Calculated properties

According to r²SCAN+rVV10, polar orthorhombic (Pca21) Hf0.5Zr0.5O2 with Al on 6.25% of the cation sites, Gd on 6.25% of the cation sites and compensating vacancies on 3.12% of the O sites (stress-free, one quasi-random Hf14Zr14Al2Gd2O62 cell, uniform polarization reversal with oxygen crossing the cation planes, through Pbcm) (remark: this method missed its lab check; real films switch at far lower fields) has an ideal coercive field from the steepest point of the switching energy profile, forward of 14.4 MV/cm and an intrinsic coercive field for backward switching, from the steepest slope of the energy path of 16.5 MV/cm.
According to r²SCAN + T-matrix and Boltzmann transport, a Ga-on-Sn substitution (Ga_Sn) in rutile SnO2 in P42/mnm, No. 136 (charge +1, no free-carrier scattering, 1e20 defects/cm³) (remark: this method missed its lab check on dopants that give free carriers; the defect's scattering is probably a little low) has a mean phonon-defect scattering rate τ⁻¹ at 1.5 THz from the force-constant perturbation VK alone of 2.5 ns⁻¹, a mean phonon-defect scattering rate τ⁻¹ at 2 THz from the force-constant perturbation VK alone of 11 ns⁻¹, a mean phonon-defect scattering rate τ⁻¹ at 3 THz from the force-constant perturbation VK alone of 89 ns⁻¹, a mean phonon-defect scattering rate τ⁻¹ at 4 THz from the force-constant perturbation VK alone of 78 ns⁻¹, a mean phonon-defect scattering rate τ⁻¹ at 6 THz from the force-constant perturbation VK alone of 100 ns⁻¹ and a mean phonon-defect scattering rate τ⁻¹ at 8 THz from the force-constant perturbation VK alone of 100 ns⁻¹.